First-principles data

1. Mo8Co (I4/mmm): PET-OMat-S (machine-learned potential) incompressibility 231 GPa
2. rhombohedral RbRuF$_{6}$ (rubidium hexafluororuthenate(V)) (R-3m): HSE06 formation energy -2.27 eV/atom
3. tetragonal TiMn (P4/nmm): PBEsol (remark: without LO-TO splitting) highest Γ-point phonon frequency 315 cm^-1
4. orthorhombic Ti$_{3}$Nb (Pmmn): TM electronic DOS in a window of about ±0.2 eV centered on the Fermi energy 1.273 states/eV per atom
5. weberite-type Ag$_{2}$Te$_{2}$O$_{7}$, +0.75% biaxial strain parallel to (001): r2SCAN (remark: doubtful: the average over energy may be far from the value at the Fermi level itself, and can even change the other way) electronic DOS in a window of about ±0.4 eV centered on the Fermi energy 0.307 states/eV per atom
6. Ni2AlIn (Pmma), +3.6% shear strain between [010] and [100]: r2SCAN+SOC calculated E$_{gap}$ 0.00 eV
7. 2H-molybdenum(IV) telluride: PBEsol+DMFT maximum long-time d-shell magnetic moment in the paramagnetic phase 0.000 μB, maximum instantaneous local moment of a d shell 1.786 μB
8. Zr2Ta2Se7Te (Pm): r2SCAN+D3(BJ) formation energy -1.13 eV/atom
9. monoclinic MoAs$_{2}$ (molybdenum diarsenide) (C2/m), +1.2% biaxial strain parallel to (001): HSE06 electronic DOS in a window of about ±0.2 eV centered on the Fermi energy 0.231 states/eV per atom
10. Sr4Ca4Mg3Ag (P1), at 2 GPa: PBEsol (remark: doubtful: the cells may differ in a second way, such as a distortion that only some of them made, so their differences needn't come from the stated change) electronic DOS in a window of about ±0.4 eV centered on the Fermi energy 0.953 states/eV per atom
11. tetragonal MgLa$_{2}$CoAg (P4/mmm): AM05 calculated E$_{gap}$ 0.00 eV
12. triclinic C$_{20}$H$_{8}$F$_{2}$Mn$_{2}$O$_{8}$S$_{2}$ (P-1): r2SCAN+rVV10 ρ 1.862 g/cm³, nearest-neighbor distance averaged over all atoms 1.213 Å, unit-cell parameter a 7.930 Å, b 8.864 Å, lattice constant c 9.458 Å, average distance from the F site to its first coordination shell 1.353 Å
13. hexagonal ZrCo$_{7}$ (P-6m2): r2SCAN lowest zone-center optical phonon frequency (negative if imaginary) -210.9 cm^-1
14. trigonal ordered Hf$_{0.75}$Ti$_{0.25}$P (P3m1): r2SCAN ρ 8.480 g/cm³, nearest-neighbor distance averaged over all atoms 2.548 Å, unit-cell parameter a 3.626 Å, lattice constant c 12.17 Å, average Ti-site bond length (6 nearest neighbors) 2.529 Å
15. Fe9Co2Ni (P4/mmm): EAM (force field) (remark: without LO-TO splitting) highest Γ-point phonon frequency 317 cm^-1
16. carbon dioxide-III, P = 4 GPa: HSE06+D3 calculated min. direct gap 9.417 eV